{"formula": "ilmenite-type O₃SiZn", "case": "P = 5 GPa", "xc": "r2SCAN+D3(BJ)", "calculated band gap [eV]": 5.1}
{"formula": "AlN₂Sc", "sg": "P3m1", "case": "uniaxial strain ε = -2.25% along [112̄0]", "xc": "OFR2", "calculated band gap [eV]": 3.2}